DFT results

Task: estimate the HSE06 (on a learned potential's structures, which DFT didn't relax again where its forces were small, with any size correction from that potential's own relaxations, and in HSE06's lattice) result for O4 Sn1 Ti1 (P-421m, tetragonal) (ion: O, by: vacancy, directions: 1) (remark: here with no correction for the supercell's size).
Answer: O vacancy migration barrier along the lowest-energy path (HSE06) 1.16 eV

Q: What does PBEsol give for N4 Sc5 Zr1 (Cm, monoclinic)?
A: The ρ is 4.48 g/cm^3, the energy above the lowest-energy combination of other phases is 18 meV/atom and the Fermi-level density of states is 0.45 per eV per atom.